Calculated properties

Within r2SCAN, Mg4PdPt2 in R-3m is found to have a real part ε1 of the complex permittivity for 633 nm light of -12 and an imaginary part of the dielectric function at 633 nm of 14. Within r2SCAN, NiPdPtTa in I-4m2 is found to have a real part ε1 of the complex permittivity for 633 nm light of 19 and an imaginary part of the dielectric function at 633 nm of 27. Within r²SCAN+rVV10, F₂La₂N in P-3m1 is found to have a ρ × λ (worst axis) of 120 ×10⁻¹⁶ Ω m². Within r2SCAN, Co₂CuV in Fm-3m is found to have a CIELAB lightness L* of 84, a CIELAB red-green coordinate a* of -1, a yellowness (b*) of -6 and a CIELAB chroma of 6. HfPt₂Zn in I4/mmm was studied in r2SCAN, where its interband contribution to ε2 at 3 eV equals 17 and its interband contribution to ε2 at 5 eV equals 11. Within r2SCAN, F₅NaRu in C2/c is found to have an electron density-of-states effective mass of 26 mₑ, an effective density of states in the conduction band at 300 K of 3.3e+21 cm^-3, an E(next same-spin CB) − E(lowest CB) of 0.30 eV, a hole effective mass of 11 mₑ, a m*_DOS,h of 20 mₑ and an effective density of states in the valence band at 300 K of 2.3e+21 cm^-3. Within r2SCAN, Cu3Zn(OH)6Cl2 in R-3m is found to have an effective mass of electrons in the (001) plane of 19 mₑ and a me* along c of 14 mₑ. Within r²SCAN+rVV10, 2H-TaTe₂ is found to have a ΔHf of -0.40 eV per atom.